Compound  Space group  Theory  Remark  Result
PaFeSi  Cmcm  r2SCAN  -  reflectance (450 nm) 54 %; reflectance (550 nm) 53 %; reflectance (633 nm) 55 %; reflectance (650 nm) 56 %
La₆Ru₂Ga  C2/m  r2SCAN  -  absorption of a small sphere in water (400 to 700 nm) 14 μm²/μm³; absorption of a small sphere in water (700 to 1350 nm) 4.9 μm²/μm³
NbRuAu  Cmcm  r2SCAN  -  colour CIELAB (L*) 82; colour CIELAB (a*) 1; colour CIELAB (b*) 1; colour CIELAB (C*) 1
ordered ScTe₀.₂Se₀.₈  Immm  r2SCAN  -  mean Bader charge (Sc) 1.56 e; mean Bader charge (Te) -1.45 e; mean Bader charge (Se) -1.59 e
Fe2PdPt4Cu  P4mm  r2SCAN  metallic, and in good metals electrons carry most of the heat  bulk over shear modulus 2.75; longitudinal sound speed 4.55 km/s; transverse sound speed 2.25 km/s; mean sound speed 2.53 km/s; Debye temperature 311 K; minimum lattice thermal conductivity 0.86 W/(m K)
La₂Rh₄GaGe₃  P4̄m2  r2SCAN  -  elastic constant (C11) 185 GPa; elastic constant (C12) 112 GPa; elastic constant (C13) 117 GPa; elastic constant (C33) 183 GPa; elastic constant (C44) 50.1 GPa; elastic constant (C66) 33.2 GPa
Rb₆Au₃O  R3̄  r2SCAN  -  mean Bader basin volume (Rb) 34.7 Å³; mean Bader basin volume (Au) 59.8 Å³; mean Bader basin volume (O) 22.6 Å³
NbPdAl2  P4/mmm  r2SCAN  -  interband ε2 (0.5 eV) 37; interband ε2 (0.75 eV) 35; interband ε2 (1 eV) 34; interband ε2 (1.25 eV) 31; interband ε2 (1.5 eV) 26; interband ε2 (2 eV) 22
PdSb₃  Im3̄  r2SCAN+rVV10  -  interband ε2 (3 eV) 16; interband ε2 (5 eV) 6.7
ScCoGe  P6̄2m  r2SCAN  -  permittivity at 633 nm (ε1) 8.4; permittivity at 633 nm (ε2) 19
Co₄Pt  Imma  r2SCAN  -  mean Bader basin volume (Co) 10.4 Å³; mean Bader basin volume (Pt) 17.6 Å³
Pt₂GaSn  P2₁/m  r2SCAN  -  states at Fermi level with spin-orbit coupling 0.31 per eV per atom
YbFe₅P₃  Pnma  r2SCAN  -  states at the Fermi level per eV per atom of its element (Yb 5d) 0.20; states at the Fermi level per eV per atom of its element (Yb 4f) 0.74; states at the Fermi level per eV per atom of its element (Fe 3d) 0.58; states at the Fermi level per eV per atom of its element (P 3p) 0.14
FeNi₄Pt₄  I4/mmm  r2SCAN  -  net magnetic moment 0.90 μB/atom
Ca₂ZnAs₂  Cmc2₁  r2SCAN  -  electron mass (along a) 0.15 m_e; electron mass (along c) 0.85 m_e; electron mass (along b) 1.3 m_e
Fe₃Ge  I4/mmm  r2SCAN  -  mean Bader charge (Fe) 0.14 e; mean Bader charge (Ge) -0.42 e
CuAu₃Zn₈  Fmmm  r2SCAN  -  colour CIELAB (L*) 91; colour CIELAB (a*) -2; colour CIELAB (b*) 10; colour CIELAB (C*) 10
ordered ScSe₀.₂₅S₀.₇₅  P6₃/mmc  r2SCAN  -  mean Bader charge (Sc) 1.61 e; mean Bader charge (Se) -1.44 e; mean Bader charge (S) -1.66 e
RhSiTe₃  R3̄  r2SCAN+rVV10  -  field gradient Vzz (Rh) 1.23 ×10²¹ V/m²; field gradient's asymmetry (Rh) 0.00; field gradient Vzz (Si) -3.25 ×10²¹ V/m²; field gradient's asymmetry (Si) 0.00; field gradient Vzz (Te) 32.6 ×10²¹ V/m²; field gradient's asymmetry (Te) 0.57
Na4Ca2TiP4  Cc  r2SCAN  -  electron mass (at 21° from [101]) 0.60 m_e; electron mass (across that direction) 1.1 m_e
CuAgZn6  P4/mmm  r2SCAN  -  colour CIELAB (L*) 87; colour CIELAB (a*) 0.00; colour CIELAB (b*) -1; colour CIELAB (C*) 1
Rb₂PbI₂Br₂  I4/mmm  r2SCAN+rVV10  -  distance to the next valence band 0.73 eV
InPoI  P21/c  r2SCAN+rVV10  -  mean Bader basin volume (In) 24.8 Å³; mean Bader basin volume (Po) 43.9 Å³; mean Bader basin volume (I) 51.4 Å³
RhPd₃Cu₂  P4/mmm  r2SCAN  -  resistivity times mean free path along worst axis 13.7 ×10⁻¹⁶ Ω m²; spin polarisation of current 26 %